DFT results

Ho(C₂O₄)F·4H₂O (C2/c, no. 15) by r2SCAN+rVV10 (remark: 4f levels left out) -> computed band-gap energy 4.3 eV
SrVSi2O7 (Cmcm) by HSE06 -> computed band-gap energy 4.5 eV
NbBa₃P₄ (Pnma, no. 62) by r2SCAN+rVV10 -> computed band-gap energy 0.0 eV
ErICl₂ (C2/m, no. 12) by HSE06 (remark: 4f levels left out) -> computed band-gap energy 4.5 eV
Al₂Se₅ (C2/m, no. 12) by HSE06 -> computed band-gap energy 2.1 eV
V₄CN (C2/m, no. 12) by r2SCAN -> computed band-gap energy 0.0 eV
NaFeO2 (P41212) by HSE06 -> computed band-gap energy 4.5 eV
Sn₆NiBa (R3̄m, no. 166) by r2SCAN -> computed band-gap energy 0.0 eV
TaCrZn (R-3m) by HSE06 -> computed band-gap energy 0.0 eV
TaMnLi₄O₆ (C2, no. 5) by HSE06 -> computed band-gap energy 2.6 eV
MnTl₅Br₈ (C2, no. 5) by r2SCAN+U+rVV10 -> computed band-gap energy 1.1 eV
Np₂TlCs₃Se₆ (C2/m, no. 12) by HSE06 -> computed band-gap energy 1.3 eV
KTl2VCl5 (Immm) by HSE06 -> computed band-gap energy 3.4 eV
PuI₂F (R3m, no. 160) by HSE06 -> computed band-gap energy 2.6 eV
ZnAgTe₂ (I4̄2d, no. 122) by HSE06 -> computed band-gap energy 0.0 eV
CoYbCsO₃ (Cmcm, no. 63) by HSE06 -> computed band-gap energy 3.5 eV
Ti7Rh4Ir2B8 (Pm) by r2SCAN -> computed band-gap energy 0.0 eV
barium pyroborate (Ba₂B₂O₅) (P1̄, no. 2) by HSE06 -> computed band-gap energy 5.6 eV
MoTiN₂ (Pmmn, no. 59) by HSE06 -> computed band-gap energy 0.0 eV
InAuNi (Imma, no. 74) by HSE06 -> computed band-gap energy 0.0 eV
TbFe2Al10 (Cmcm) by r2SCAN (remark: 4f levels left out) -> computed band-gap energy 0.0 eV
ZnAu₂ (P6₃/mmc, no. 194) by HSE06 -> computed band-gap energy 0.0 eV
AlCsH (R3̄m, no. 166) by HSE06 -> computed band-gap energy 0.4 eV
PtBa₂RbO₄ (I4/mmm, no. 139) by HSE06 -> computed band-gap energy 1.5 eV
Pa₂La₂Se₇ (Imm2, no. 44) by HSE06 -> computed band-gap energy 0.6 eV
SnNi₉Ge₂ (P4/mmm, no. 123) by HSE06 -> computed band-gap energy 0.0 eV
Ba₃LiSbO₆ (R3̄c, no. 167) by HSE06 -> computed band-gap energy 4.9 eV
BaCe2Si2S8 (Cc) by HSE06 -> computed band-gap energy 3.8 eV
Sr2YCu2FeO7 (Ima2) by HSE06 -> computed band-gap energy 2.8 eV
RaCo2CmO5 (P4/mmm) by HSE06 -> computed band-gap energy 0.0 eV
TiK₂Br₄Cl₂ (C2/m, no. 12) by r2SCAN+rVV10 -> computed band-gap energy 1.7 eV
beta-mercury tetraborate by HSE06 -> computed band-gap energy 3.5 eV